Formula  Case  Functional  Remark  Result
diffusion of F along the Cu(111)–β-Si₃N₄(0001) coincidence boundary  9:1 heterointerface supercell, azimuthal angle 0°, misfit strain of -0.3% and -0.3% accommodated in Si₃N₄  PBEsol  the same calculation in r2SCAN missed its lab check; an idealized interface  relative energy of substitutional F, referenced to the most stable F state there 0.00 eV; substitutional fluorine–copper vacancy pair energy relative to the most stable fluorine state there 0.03 eV; relative stability of the F interstitial (energy above the lowest-energy F state there) 0.16 eV
F diffusion along the coincidence interface of Rh(111) with TiN(001)  16:11 heterointerface supercell, azimuthal angle 4.3°, misfit strain of 2.4% and -0.8% accommodated in TiN  r²SCAN  this method missed its lab check; an idealized interface  relative energy of substitutional F, referenced to the most stable F state there 0.00 eV; substitutional fluorine–rhodium vacancy pair energy relative to the most stable fluorine state there 0.57 eV; relative stability of the F interstitial (energy above the lowest-energy F state there) 1.31 eV